bare wurtzite ZnO(10-10), adsorbed product of the step N2H4 → NHNH2* + H* (N2H4 dissociates at a bond to H), coverage 0.75 per nm²
functional: r²SCAN on r²SCAN+rVV10 geometries
remark: the product may have lower forms
adsorbate-induced VL shift vs. the surface before adsorption: -0.53 eV

surface-hydroxylated m-HfO2(-111) (2.3 OH_t and 2.3 OH_br per nm²), adsorbed product of the step O-H* + SiH2(NEt2)2 → O-SiH2(NEt2)* + HNEt2, adsorbate coverage of 0.76 per nm²
functional: r²SCAN on r²SCAN+rVV10 geometries
remark: the product may have lower forms
adsorbate-induced VL shift vs. the surface before adsorption: -0.34 eV

clean monoclinic ZrO2(-111) slab, reacted dicobalt hexacarbonyl tert-butylacetylene (rearranged), adsorbate coverage of 0.75 per nm²
functional: r²SCAN on r²SCAN+rVV10 geometries
remark: other products may be lower
adsorbate-induced VL shift vs. the surface before adsorption: -0.71 eV